Computed values

Calculations on ThPt$_{63}$ [Fm-3m] with r2SCAN (remark: the magnetic order is undecided) yield a largest site-resolved magnetic moment of 0.30 μB, a magnetization of 0.16 T, a magnitude of the spin polarisation P at the Fermi energy of 17 % and a magnetic energy difference ΔE = E$_{other}$ − E$_{FM}$ (lowest-energy other order) of 1 meV per magnetic atom.
With r2SCAN, we obtain for Gd$_{4}$Bi$_{2}$O$_{9}$ [I4/m] (remark: the magnetic order is undecided) a largest site-resolved magnetic moment of 6.87 μB, a magnetization of 0.00 T and a magnetic energy difference ΔE = E$_{other}$ − E$_{FM}$ (lowest-energy other order) of -2 meV per magnetic atom.
Calculations on Fe$_{2}$RuRh [Fm-3m] with r2SCAN yield a largest site-resolved magnetic moment of 3.40 μB, a magnetization of 1.96 T, a magnitude of the spin polarisation P at the Fermi energy of 60 % and a magnetic energy difference ΔE = E$_{other}$ − E$_{FM}$ (lowest-energy other order) of 27 meV per magnetic atom.
Calculations on Sr6Ce2O9 [Cmcm] with r2SCAN (remark: the magnetic order is undecided) yield a largest site-resolved magnetic moment of 0.91 μB, a magnetization of 0.08 T and a magnetic energy difference ΔE = E$_{other}$ − E$_{FM}$ (lowest-energy other order) of 0.0 meV per magnetic atom.
With r2SCAN, we obtain for ScMo$_{4}$N$_{6}$ [P-31m] a largest site-resolved magnetic moment of 1.21 μB, a magnetization of 0.00 T and a magnetic energy difference ΔE = E$_{other}$ − E$_{FM}$ (lowest-energy other order) of -172 meV per magnetic atom.
Calculations on Mg$_{3}$Ge$_{3}$V$_{2}$O$_{12}$ [C2/m] with r²SCAN+U yield a largest site-resolved magnetic moment of 1.51 μB, a magnetization of 0.00 T and a magnetic energy difference ΔE = E$_{other}$ − E$_{FM}$ (lowest-energy other order) of -61 meV per magnetic atom.
With r2SCAN, we obtain for InNb$_{2}$O$_{5}$ [Pnma] (remark: the magnetic order is undecided) a largest site-resolved magnetic moment of 0.15 μB, a magnetization of 0.05 T, a magnitude of the spin polarisation P at the Fermi energy of 24 % and a magnetic energy difference ΔE = E$_{other}$ − E$_{FM}$ (lowest-energy other order) of 0.0 meV per magnetic atom.
With r2SCAN, we obtain for NiRh3O8 [Pmmm] a largest site-resolved magnetic moment of 0.85 μB, a magnetization of 0.02 T, a magnitude of the spin polarisation P at the Fermi energy of 8 % and a magnetic energy difference ΔE = E$_{other}$ − E$_{FM}$ (lowest-energy other order) of -10.4 meV per magnetic atom.
Calculations on NiRuSbTe$_{3}$ [P2$_{1}$] with r2SCAN yield a largest site-resolved magnetic moment of 0.45 μB, a magnetization of 0.00 T, a magnitude of the spin polarisation P at the Fermi energy of 0.00 % and a magnetic energy difference ΔE = E$_{other}$ − E$_{FM}$ (lowest-energy other order) of -11 meV per magnetic atom.
With r2SCAN, we obtain for Co5Ge [C2/m] a largest site-resolved magnetic moment of 1.90 μB, a magnetization of 1.41 T, a magnitude of the spin polarisation P at the Fermi energy of 53 % and a magnetic energy difference ΔE = E$_{other}$ − E$_{FM}$ (lowest-energy other order) of 23.2 meV per magnetic atom.
Calculations on Ti$_{13}$Sn$_{8}$N$_{7}$ [R-3m] with r2SCAN (remark: the magnetic order is undecided) yield a largest site-resolved magnetic moment of 0.08 μB, a magnetization of 0.03 T, a magnitude of the spin polarisation P at the Fermi energy of 2 % and a magnetic energy difference ΔE = E$_{other}$ − E$_{FM}$ (lowest-energy other order) of 0.0 meV per magnetic atom.
With r2SCAN, we obtain for MnN$_{4}$ [I4$_{1}$/amd] a largest site-resolved magnetic moment of 2.99 μB, a magnetization of 0.49 T, a magnitude of the spin polarisation P at the Fermi energy of 100 % and a magnetic energy difference ΔE = E$_{other}$ − E$_{FM}$ (lowest-energy other order) of 67 meV per magnetic atom.
Calculations on Mn$_{3}$Os$_{2}$Ir$_{4}$ [I4/mmm] with r2SCAN yield a largest site-resolved magnetic moment of 3.48 μB, a magnetization of 0.00 T, a magnitude of the spin polarisation P at the Fermi energy of 0.00 % and a magnetic energy difference ΔE = E$_{other}$ − E$_{FM}$ (lowest-energy other order) of -350 meV per magnetic atom.
Calculations on 2H-niobium disulfide with r2SCAN yield a largest site-resolved magnetic moment of 0.44 μB, a magnetization of 0.00 T and a magnetic energy difference ΔE = E$_{other}$ − E$_{FM}$ (lowest-energy other order) of -6 meV per magnetic atom.
With r²SCAN+U, we obtain for Mn$_{2}$ScTaO$_{6}$ [P1] a largest site-resolved magnetic moment of 4.16 μB, a magnetization of 0.00 T and a magnetic energy difference ΔE = E$_{other}$ − E$_{FM}$ (lowest-energy other order) of -12 meV per magnetic atom.
Calculations on FeCo$_{7}$Al$_{17}$Ge$_{3}$ [Amm2] with r2SCAN (remark: the magnetic order is undecided) yield a largest site-resolved magnetic moment of 0.67 μB, a magnetization of 0.04 T, a magnitude of the spin polarisation P at the Fermi energy of 39 % and a magnetic energy difference ΔE = E$_{other}$ − E$_{FM}$ (lowest-energy other order) of 6 meV per magnetic atom.
Calculations on TaCo$_{6}$Be [Fm-3m] with r2SCAN yield a largest site-resolved magnetic moment of 1.40 μB, a magnetization of 0.92 T, a magnitude of the spin polarisation P at the Fermi energy of 81 % and a magnetic energy difference ΔE = E$_{other}$ − E$_{FM}$ (lowest-energy other order) of 72 meV per magnetic atom.
With r²SCAN+U, we obtain for MnP2O7 [P-1] a largest site-resolved magnetic moment of 2.58 μB, a magnetization of 0.00 T and a magnetic energy difference ΔE = E$_{other}$ − E$_{FM}$ (lowest-energy other order) of -3 meV per magnetic atom.
Calculations on Co$_{8}$Ga$_{7}$Ge$_{5}$ [P3m1] with r2SCAN (remark: the magnetic order is undecided) yield a largest site-resolved magnetic moment of 0.44 μB, a magnetization of 0.00 T, a magnitude of the spin polarisation P at the Fermi energy of 0.00 % and a magnetic energy difference ΔE = E$_{other}$ − E$_{FM}$ (lowest-energy other order) of 0.0 meV per magnetic atom.
Calculations on 2H-VTe2 [P63/mmc] with r²SCAN+rVV10 yield a largest site-resolved magnetic moment of 1.22 μB, a magnetization of 0.00 T and a magnetic energy difference ΔE = E$_{other}$ − E$_{FM}$ (lowest-energy other order) of -4 meV per magnetic atom.
Calculations on melilite-type Sr$_{2}$MnSi$_{2}$O$_{7}$ with r²SCAN+U yield a largest site-resolved magnetic moment of 4.05 μB, a magnetization of 0.00 T and a magnetic energy difference ΔE = E$_{other}$ − E$_{FM}$ (lowest-energy other order) of -2 meV per magnetic atom.
With HSE06, we obtain for La$_{2}$CoO$_{4}$ [I4/mmm] a largest site-resolved magnetic moment of 2.52 μB, a magnetization of 0.00 T and a magnetic energy difference ΔE = E$_{other}$ − E$_{FM}$ (lowest-energy other order) of -86 meV per magnetic atom. Experimentally, La2CoO4 (Cmce) has an ordered moment of 2.9 μB (for Co).
Calculations on Pb$_{7}$GdTh$_{8}$SeCl$_{47}$ [P1] with r²SCAN+rVV10 (remark: the magnetic order is undecided) yield a largest site-resolved magnetic moment of 6.96 μB, a magnetization of 0.05 T and a magnetic energy difference ΔE = E$_{other}$ − E$_{FM}$ (lowest-energy other order) of 0.0 meV per magnetic atom.
With r2SCAN, we obtain for CoScCrO$_{4}$ [Imma] a largest site-resolved magnetic moment of 2.42 μB, a magnetization of 0.00 T and a magnetic energy difference ΔE = E$_{other}$ − E$_{FM}$ (lowest-energy other order) of -65 meV per magnetic atom.